Calculated properties

| crystal | symmetry | system | theory | result | measured |
|---|---|---|---|---|---|
| orthorhombic Na3Ta2NbO9 | Cmmm, No. 65 | - | SevenNet-l3i5 (machine-learned potential) | minimum optical phonon frequency ω_min at the Γ point (imaginary modes negative) -126.7 cm-1 | - |
| tetragonal K2TeO4 | I4/mmm, No. 139 | - | DFT-PBEsol | minimum optical phonon frequency ω_min at the Γ point (imaginary modes negative) 128.2 cm-1; average high-frequency dielectric constant 3.590; directionally averaged long-wavelength refractive index 1.895 | - |
| tetragonal GaAl2BN4 | I-4, No. 82 | pressure: 8 GPa | DFT-PBEsol | minimum optical phonon frequency ω_min at the Γ point (imaginary modes negative) 286.3 cm-1; direction-averaged lattice contribution to the thermal conductivity at room temperature 84.53 W/m·K; κ_lat ⊥ c at room temperature 87.67 W/m·K; c-axis component of the lattice thermal conductivity tensor at room temperature 78.26 W/m·K; mean phonon thermal conductivity κph at room temperature, excluding phonon-isotope scattering 90.56 W/m·K | - |
| orthorhombic LiGeNO | Pmmn, No. 59 | - | DFT-HSE06 | minimum optical phonon frequency ω_min at the Γ point (imaginary modes negative) 188.2 cm-1 | - |
| orthorhombic As2SiO5 | Cmc21, No. 36 | - | DFT-r2SCAN | minimum optical phonon frequency ω_min at the Γ point (imaginary modes negative) 57.88 cm-1; average high-frequency dielectric constant 3.240; directionally averaged long-wavelength refractive index 1.800 | - |
| hexagonal Pd2Cu3In3 | P-62m, No. 189 | at the lattice parameters of Pd2Au3In3 | DFT-r2SCAN | minimum optical phonon frequency ω_min at the Γ point (imaginary modes negative) 48.62 cm-1 | - |
| rhombohedral CaMnF6 | R-3, No. 148 | - | SevenNet-l3i5 (machine-learned potential) | minimum optical phonon frequency ω_min at the Γ point (imaginary modes negative) 45.25 cm-1 | - |
| tetragonal BaCa2Mg | P4/mmm, No. 123 | - | MACE-MPA-0 (machine-learned potential) | minimum optical phonon frequency ω_min at the Γ point (imaginary modes negative) 61.19 cm-1 | - |
| orthorhombic BaCaZnBi2 | Cmc21, No. 36 | (001) biaxial strain, ε = +1% | PET-OMAD-S+D3(BJ) (machine-learned potential) | minimum optical phonon frequency ω_min at the Γ point (imaginary modes negative) 39.76 cm-1 | - |
| rhombohedral LiInO2 | R-3m, No. 166 | - | PBEsol+D3 | minimum optical phonon frequency ω_min at the Γ point (imaginary modes negative) 156.3 cm-1 | - |
| rhombohedral GaTlF6 | R-3, No. 148 | - | DFT-r2SCAN | minimum optical phonon frequency ω_min at the Γ point (imaginary modes negative) 120.8 cm-1; average high-frequency dielectric constant 2.554; directionally averaged long-wavelength refractive index 1.598 | - |
| wurtzite InSb | - | +1.5% strain applied along the [0001] axis | DFT-PBEsol | minimum optical phonon frequency ω_min at the Γ point (imaginary modes negative) 30.04 cm-1 | - |
| Nb4W | R-3m | - | DFT-r2SCAN | minimum optical phonon frequency ω_min at the Γ point (imaginary modes negative) 144.2 cm-1 | - |
| tetragonal Ba3Hf2O7 | I4/mmm, No. 139 | - | DFT-HSE06 | minimum optical phonon frequency ω_min at the Γ point (imaginary modes negative) 63.99 cm-1 | - |
| monoclinic RbO3Cl | P21/m, No. 11 | - | DFT-PBEsol | minimum optical phonon frequency ω_min at the Γ point (imaginary modes negative) 40.43 cm-1 | - |
| hexagonal Mg4IrAuSn2 | P-6m2, No. 187 | - | DFT-PBEsol | minimum optical phonon frequency ω_min at the Γ point (imaginary modes negative) -43.46 cm-1 | - |
| tetragonal Ti2NbSn | P4/mmm, No. 123 | - | DFT-PBEsol | minimum optical phonon frequency ω_min at the Γ point (imaginary modes negative) 143.0 cm-1; ab-plane electron-phonon resistivity at room temperature 24.82 μΩ-cm; c-axis ρe-ph at room temperature 34.91 μΩ-cm; λ 0.381; electron mean free path at room temperature 4.737 nm | - |
| monoclinic Nb6C2ON3 | Cm, No. 8 | (001) biaxial strain, ε∥ = +2.4%, ε⊥ = 0 | DFT-r2SCAN | minimum optical phonon frequency ω_min at the Γ point (imaginary modes negative) 173.9 cm-1 | - |
| cubic PtGe2 | Fm-3m, No. 225 | - | DFT-PBEsol | minimum optical phonon frequency ω_min at the Γ point (imaginary modes negative) 164.6 cm-1; electron mean free path at room temperature 6.161 nm | - |
| 15R-SiC | - | -0.8% strain applied along the [11-20] axis | non-SCC DFTB (tight binding) | minimum optical phonon frequency ω_min at the Γ point (imaginary modes negative) 172.6 cm-1 | - |
| Nb5Cr | Cmmm | - | HSE12s | minimum optical phonon frequency ω_min at the Γ point (imaginary modes negative) 123.6 cm-1 | - |
| wurtzite CdS | P63mc | - | DFT-PBEsol | minimum optical phonon frequency ω_min at the Γ point (imaginary modes negative) 44.08 cm-1; direction-averaged lattice contribution to the thermal conductivity at room temperature 14.06 W/m·K; κ_lat ⊥ c at room temperature 13.85 W/m·K; c-axis component of the lattice thermal conductivity tensor at room temperature 14.47 W/m·K; mean phonon thermal conductivity κph at room temperature, excluding phonon-isotope scattering 14.78 W/m·K | thermal conductivity = 15.9 W/(m K) (hexagonal, single crystal, 298 K), thermal conductivity = 14 W/(m K) (greenockite, in the basal plane), thermal conductivity = 16 W/(m K) (greenockite, along c) |
| monoclinic ordered Sn0.375Ge0.625 | Cm, No. 8 | (001) biaxial strain, ε∥ = +3%, ε⊥ = 0 | DFT-PBEsol | minimum optical phonon frequency ω_min at the Γ point (imaginary modes negative) 42.22 cm-1 | - |
| tetragonal Hg2GeTe4 | I-4, No. 82 | shear strain of +1.12% between the [001] and [100] directions | DFT-r2SCAN | minimum optical phonon frequency ω_min at the Γ point (imaginary modes negative) 32.30 cm-1 | - |
| hexagonal TiS | P63/mmc, No. 194 | -1.2% strain applied along the [1-100] axis | DFT-r2SCAN | minimum optical phonon frequency ω_min at the Γ point (imaginary modes negative) 243.5 cm-1 | - |
| cubic In4BiSb3 | P-43m, No. 215 | +0.8% strain applied along the [001] axis | DFT-r2SCAN | minimum optical phonon frequency ω_min at the Γ point (imaginary modes negative) 33.76 cm-1 | - |
| monoclinic CdAsO2Cl | P21/m, No. 11 | at the lattice parameters of CdSbO2Cl | DFT-PBEsol | minimum optical phonon frequency ω_min at the Γ point (imaginary modes negative) -222.1 cm-1; average high-frequency dielectric constant 4.484; directionally averaged long-wavelength refractive index 2.117 | - |
| orthorhombic SrSc2O4 | Ama2, No. 40 | (010) biaxial strain, ε = +0.5% | DFT-PBEsol | minimum optical phonon frequency ω_min at the Γ point (imaginary modes negative) -48.14 cm-1; average high-frequency dielectric constant 3.513; directionally averaged long-wavelength refractive index 1.874 | - |
| tetragonal In4GaAl3Sb8 | I-4m2, No. 119 | - | DFT-r2SCAN | minimum optical phonon frequency ω_min at the Γ point (imaginary modes negative) 36.08 cm-1; direction-averaged lattice contribution to the thermal conductivity at room temperature 15.10 W/m·K; κ_lat ⊥ c at room temperature 15.48 W/m·K; c-axis component of the lattice thermal conductivity tensor at room temperature 14.34 W/m·K; mean phonon thermal conductivity κph at room temperature, excluding phonon-isotope scattering 15.21 W/m·K | - |
| tetragonal BeAg2SnTe4 | I-42m, No. 121 | shear strain of +1.5% between the [100] and [001] directions | PET-OMAD-S (machine-learned potential) | minimum optical phonon frequency ω_min at the Γ point (imaginary modes negative) 40.78 cm-1 | - |
| monoclinic Ba2V3O9 | P21, No. 4 | (001) biaxial strain, ε = -1% | DFT-PBEsol | minimum optical phonon frequency ω_min at the Γ point (imaginary modes negative) 49.76 cm-1 | - |
| trigonal CdSn2Se2Te | P3m1, No. 156 | - | PET-MAD-S 1.6 (machine-learned potential) | minimum optical phonon frequency ω_min at the Γ point (imaginary modes negative) 43.43 cm-1 | - |